Task: estimate the r²SCAN result for the 90 O atoms in amorphous In-Zn oxide (In:Zn = 1:1) (defect-free, quenched sample 7) (remark: not checked against measurements; a learned potential made the glass).
Answer: SD over atoms of the O 1s chemical shift (initial state) 0.28 eV, minimum initial-state O 1s binding energy shift relative to the mean -0.64 eV and ΔBE_max(O 1s) (initial-state approximation, referenced to the site average) 0.75 eV

Task: estimate the r²SCAN result for the 108 O atoms in In$_2$O$_3$ in the amorphous state (pristine structure from quench run 6) (remark: not checked against measurements; a learned potential made the glass).
Answer: SD over atoms of the O 1s chemical shift (initial state) 0.36 eV, minimum initial-state O 1s binding energy shift relative to the mean -0.95 eV and ΔBE_max(O 1s) (initial-state approximation, referenced to the site average) 0.74 eV